Simulation summary

At the DFT-PBE level, PbSiGe$_2$ (space group P$\bar{4}$m2) shows a ΔH$_f$ of 0.22 eV per atom.
At the DFT-PBEsol level, CoNi$_2$Ge$_6$ (space group I4/mmm) shows a ΔH$_f$ of -0.24 eV per atom.
According to DFT (LDA), WSSe (space group R3m) has a ΔH$_f$ of -0.80 eV per atom.
At the DFT-PBE level, Sn$_3$SiGe$_4$ (space group P3m1) (remark: doubtful: it includes the strain energy of another functional's geometry) shows a ΔH$_f$ of 0.08 eV per atom.